First-principles data

compound, system, functional, remark, result
polar Pca2₁ Hf0.5Zr0.5O2 with cation-site Gd and anion-site F fractions of 6.25% and 3.12% respectively, "stress-free, one quasi-random Hf15Zr15Gd2O62F2 cell", r2SCAN+rVV10, -, "effective number of nearest neighbors of Gd 6.9; d_mean(Gd), bond length 2.283 Å; effective number of nearest neighbors of Hf 6.8; d_mean(Hf), bond length 2.134 Å; effective number of nearest neighbors of Zr 6.7; d_mean(Zr), bond length 2.146 Å"
Cl⁻ production by DEA to gas-phase POCl2 with POCl as the neutral fragment, -, PBE0-D3(BJ)//ωB97X-D3(BJ), not checked against measurements, thermochemical threshold at 0 K -1.65 eV